Calculated properties

Task: estimate the SCAN result for Ta<sub>2</sub>NbCr<sub>3</sub>N<sub>6</sub> [#157] (remark: doubtful: it includes the strain energy of another functional's geometry).
Answer: mixing enthalpy with respect to P3m1 NbCrN<sub>2</sub> and P3m1 TaCrN<sub>2</sub> -5.143 meV per atom